DFT results

FeS (Cmme)
functional: r2SCAN+rVV10 shifted to the HSE06 gap
RI at 589 nm (along a): 3.91
refractive index n<sub>b</sub> at 589 nm: 3.37
refractive index along the c axis at 589 nm: 2.41

ordered LiVSe<sub>0.5</sub>S<sub>1.5</sub> (P3m1, #156)
functional: r2SCAN shifted to the HSE06 gap
refractive index at 589 nm: 3.04
double refraction at long wavelengths: 0.972
birefringence (λ = 589 nm): 1.006

Y3CoAlS7 (P63)
functional: r2SCAN shifted to the HSE06 gap
refractive index at 589 nm (E ⊥ c): 2.47
refractive index along the c axis at 589 nm: 2.61

Cs<sub>2</sub>AgAuBr<sub>2</sub>Cl<sub>4</sub> (I4/mmm, #139)
functional: r2SCAN+rVV10 shifted to the HSE06 gap
refractive index at 589 nm: 1.63

Zr<sub>2</sub>At<sub>3</sub>Br<sub>3</sub> (P-62m, #189)
functional: r2SCAN+rVV10 shifted to the HSE06 gap
refractive index at 589 nm: 1.95

KIn<sub>2</sub>WF<sub>8</sub> (C2/m, #12)
functional: r2SCAN+U shifted to the HSE06 gap
refractive index at 589 nm: 1.17
direct absorption onset at α = 1 μm⁻¹: 1.09 eV

K2Ce2HfS6 (C2/m)
functional: r2SCAN+rVV10 shifted to the HSE06 gap
RI (λ = 589 nm, ⊥ ab plane): 2.00
RI at 589 nm (along a): 2.18
refractive index n<sub>b</sub> at 589 nm: 2.18

C<sub>11</sub>H<sub>8</sub>N<sub>3</sub>NiS<sub>4</sub> (P-1, #2)
functional: r2SCAN+rVV10 shifted to the HSE06 gap
refractive index at 589 nm: 1.29